DFT results

We ran r²SCAN on Ti3MoC2N2 (Cmmm) and found that its electron-phonon coupling parameter is 0.700 and its mean free path le of conduction electrons at 300 K is 3.466 nm.
When Lu₂Rh₂Sb (Immm, no. 71) is calculated with r²SCAN, the electron-phonon coupling parameter is 0.369 and the mean free path le of conduction electrons at 300 K is 6.649 nm.
When TiZrGe2Si2 (F222) is calculated with r²SCAN, the electron-phonon coupling parameter is 0.389 and the mean free path le of conduction electrons at 300 K is 9.165 nm.
When Ba₂TiNbO₆ (Fm3̄m, no. 225) (at 4 GPa) is calculated with GGA-PBEsol, the electron-phonon coupling parameter is 0.171 and the mean free path le of conduction electrons at 300 K is 15.92 nm.
In the lab, Li (phase not stated) shows an electron–phonon coupling constant of 0.45 (point-contact (transport-like) lambda, free-electron model, point-contact spectroscopy). When bcc Li is calculated with GGA-PBEsol, the electron-phonon coupling parameter is 0.465 and the mean free path le of conduction electrons at 300 K is 11.27 nm.
We ran r²SCAN on NbWCN (Pmn2₁, no. 31) (remark: doubtful) and found that its electron-phonon coupling parameter is 0.112 and its mean free path le of conduction electrons at 300 K is 23.36 nm.
We ran GGA-PBEsol on HfB (Cmcm) (on the lattice of NbB) and found that its electron-phonon coupling parameter is 0.402 and its mean free path le of conduction electrons at 300 K is 5.589 nm.
We ran GGA-PBEsol on Ti4C3N (Cmmm) and found that its electron-phonon coupling parameter is 0.340 and its mean free path le of conduction electrons at 300 K is 10.71 nm.